Calculated properties

AlB2-type chromium diboride | PBEsol | softest optical mode frequency at q = 0 (negative if unstable): 425.4 1/cm
Mn3Al5 (space group Cmmm, No. 65), -0.75% biaxial strain in the (001) plane | PBEsol | longest Mn–neighbour distance in the first coordination sphere: 2.754 Å | strain component in the direction normal to (001): 0.611 %